Compound	Space group	Functional	Elastic stiffness c33 [GPa]	Elastic stiffness c44 [GPa]	Poisson's ratio (Voigt–Reuss–Hill average)	v_L (polycrystal) [km/s]	Transverse elastic wave velocity in the polycrystal [km/s]	Elastic-constant Debye temperature T_D [K]
TaNbCSn	P-3m1	PBEsol	288.1	111.7	0.287	5.306	2.900	386.4